DFT results

Mg₂NiAl₃ (P6₃/mmc) was studied in PBEsol+DMFT, where its largest lasting moment of a d shell in the paramagnet equals 0.029 μB, its largest instantaneous moment of a d shell equals 0.941 μB and its mass enhancement of the quasiparticles equals 1.043.
Within PBEsol+DMFT, ScNbGe (P4/nmm) is found to have a largest lasting moment of a d shell in the paramagnet of 0.123 μB, a largest instantaneous moment of a d shell of 1.723 μB and a mass enhancement of the quasiparticles of 1.040.
Within PBEsol+DMFT, Co₂GaAl (Fm3̄m) is found to have a largest lasting moment of a d shell in the paramagnet of 0.179 μB, a largest instantaneous moment of a d shell of 1.342 μB and a mass enhancement of the quasiparticles of 1.431.
VRh (Pm-3m) was studied in PBEsol+DMFT, where its largest lasting moment of a d shell in the paramagnet equals 1.070 μB, its largest instantaneous moment of a d shell equals 2.122 μB and its mass enhancement of the quasiparticles equals 1.837.